| formula | space group | method | result |
|---|---|---|---|
| AcFeCoB<sub>2</sub> (actinium iron cobalt boride) | I-4m2 | r²SCAN | field gradient Vzz (Ac) -65.1 ×10²¹ V/m²; field gradient's asymmetry (Ac) 0.00; field gradient Vzz (Fe) 5.48 ×10²¹ V/m²; field gradient's asymmetry (Fe) 0.00; field gradient Vzz (Co) 3.44 ×10²¹ V/m²; field gradient's asymmetry (Co) 0.00 |
| ordered Sr<sub>0.5</sub>Ca<sub>0.5</sub>O | P4/mmm | r²SCAN | field gradient Vzz (Sr) -0.073 ×10²¹ V/m²; field gradient's asymmetry (Sr) 0.00; quadrupole coupling size (Sr) 0.536 MHz; highest NQR line (Sr) 0.089 MHz; field gradient Vzz (Ca) -0.079 ×10²¹ V/m²; field gradient's asymmetry (Ca) 0.00 |
| LuPt<sub>2</sub>Be intermetallic | Cmcm | r²SCAN | field gradient Vzz (Lu) 7.99 ×10²¹ V/m²; field gradient's asymmetry (Lu) 0.90; quadrupole coupling size (Lu) 674 MHz; highest NQR line (Lu) 132 MHz; field gradient Vzz (Be) -0.30 ×10²¹ V/m²; field gradient's asymmetry (Be) 0.08 |
| Co<sub>2</sub>O<sub>5</sub>P | I4<sub>1</sub>/amd | r2SCAN+U | field gradient Vzz (Co) 11.5 ×10²¹ V/m²; field gradient's asymmetry (Co) 0.48; quadrupole coupling size (Co) 117 MHz; highest NQR line (Co) 24.5 MHz; field gradient Vzz (P) 1.28 ×10²¹ V/m²; field gradient's asymmetry (P) 0.00 |
| BaNiAl<sub>9</sub> intermetallic | P6<sub>3</sub>/mmc | r²SCAN | field gradient Vzz (Ni) 0.66 ×10²¹ V/m²; field gradient's asymmetry (Ni) 0.00; quadrupole coupling size (Ni) 2.59 MHz; highest NQR line (Ni) 1.30 MHz |
| Y<sub>8</sub>NiAg<sub>2</sub> intermetallic | C2/m | r²SCAN | field gradient Vzz (Ni) -2.97 ×10²¹ V/m²; field gradient's asymmetry (Ni) 0.76; quadrupole coupling size (Ni) 11.6 MHz; highest NQR line (Ni) 6.35 MHz; field gradient Vzz (Ag) -9.69 ×10²¹ V/m²; field gradient's asymmetry (Ag) 0.54 |
| Hf2FePd | P4/mmm | r²SCAN | field gradient Vzz (Hf) 1.30 ×10²¹ V/m²; field gradient's asymmetry (Hf) 0.00; quadrupole coupling size (Hf) 106 MHz; highest NQR line (Hf) 22.8 MHz; field gradient Vzz (Fe) 1.86 ×10²¹ V/m²; field gradient's asymmetry (Fe) 0.00 |
| Pd<sub>4</sub>CuSn intermetallic | C2/m | r²SCAN | field gradient Vzz (Cu) 2.55 ×10²¹ V/m²; field gradient's asymmetry (Cu) 0.43; quadrupole coupling size (Cu) 13.6 MHz; highest NQR line (Cu) 7.00 MHz; field gradient Vzz (Sn) -5.13 ×10²¹ V/m²; field gradient's asymmetry (Sn) 0.87 |
| Sc<sub>3</sub>Ni<sub>8</sub>Cu intermetallic | R3m | r²SCAN | field gradient Vzz (Cu) -0.01 ×10²¹ V/m² |
| LiSrMnCl<sub>6</sub> (lithium strontium manganese chloride) | C2 | r2SCAN+U+rVV10 | field gradient Vzz (Li) 0.07 ×10²¹ V/m²; field gradient's asymmetry (Li) 0.49; quadrupole coupling size (Li) 0.067 MHz; highest NQR line (Li) 0.035 MHz; field gradient Vzz (Sr) -2.60 ×10²¹ V/m²; field gradient's asymmetry (Sr) 0.54 |
| V<sub>2</sub>FeRaNa<sub>2</sub>O<sub>8</sub> | C2/m | r2SCAN+U | field gradient Vzz (Na) -0.51 ×10²¹ V/m²; field gradient's asymmetry (Na) 0.21; quadrupole coupling size (Na) 1.28 MHz; highest NQR line (Na) 0.645 MHz; field gradient Vzz (Ra) -40.5 ×10²¹ V/m²; field gradient's asymmetry (Ra) 0.03 |
| FrK2TaPo4 | I-42m | r2SCAN+rVV10 | field gradient Vzz (Ta) -0.36 ×10²¹ V/m²; field gradient's asymmetry (Ta) 0.00; quadrupole coupling size (Ta) 27.6 MHz; highest NQR line (Ta) 5.92 MHz; field gradient Vzz (Po) 8.93 ×10²¹ V/m²; field gradient's asymmetry (Po) 0.03 |
| Rb<sub>3</sub>Y<sub>2</sub>PaTe<sub>6</sub> (rubidium yttrium protactinium telluride) | C2/m | r2SCAN+rVV10 | field gradient Vzz (Y) 0.12 ×10²¹ V/m²; field gradient's asymmetry (Y) 0.89 |
| TiCr3Al2C2 | P3m1 | r²SCAN | field gradient Vzz (Ti) 3.47 ×10²¹ V/m²; field gradient's asymmetry (Ti) 0.08; quadrupole coupling size (Ti) 20.8 MHz; highest NQR line (Ti) 4.44 MHz |
| CsNaTcCl<sub>6</sub> (cesium sodium technetium chloride) | P-31c | r2SCAN+rVV10 | field gradient Vzz (Cs) -5.93 ×10²¹ V/m²; field gradient's asymmetry (Cs) 0.00; quadrupole coupling size (Cs) 0.492 MHz; highest NQR line (Cs) 0.105 MHz; field gradient Vzz (Na) 0.39 ×10²¹ V/m²; field gradient's asymmetry (Na) 0.01 |
| Ti<sub>3</sub>NbIn<sub>2</sub>N<sub>2</sub> (titanium niobium indium nitride) | P3m1 | r²SCAN | field gradient Vzz (Nb) 3.65 ×10²¹ V/m²; field gradient's asymmetry (Nb) 0.00; quadrupole coupling size (Nb) 28.3 MHz; highest NQR line (Nb) 4.71 MHz |